CaIrIn4 (space group Pmma); r²SCAN with spin–orbit coupling (remark: The undoped crystal's own electrons and holes change the coefficient by 10 μV/K or more up to 10²¹ per cm³ at 300 K, up to 10²¹ at 600 K and up to 10²¹ at 900 K, and the second set's often at heavier doping and lower temperature too. Those values, of which some even have their sign reversed, hang on the overlap, and on giving electrons and holes the same relaxation time. HSE06 gives these bands no gap); thermoelectric power of the undoped crystal parallel to the a axis at 300 K: -1 μV/K; thermoelectric power of the undoped crystal parallel to the a axis at 600 K: 2 μV/K; thermoelectric power of the undoped crystal parallel to the a axis at 900 K: 6 μV/K; thermoelectric power of the undoped crystal parallel to the b axis at 300 K: 1 μV/K; thermoelectric power of the undoped crystal parallel to the b axis at 600 K: 2 μV/K; thermoelectric power of the undoped crystal parallel to the b axis at 900 K: 4 μV/K